Simulation summary

Crystal	Case	Method	Lowest optical phonon at the zone centre (negative if imaginary) [cm⁻¹]
B3 BeTe	-0.75% [110] uniaxial strain	DFT-HSE06	474.8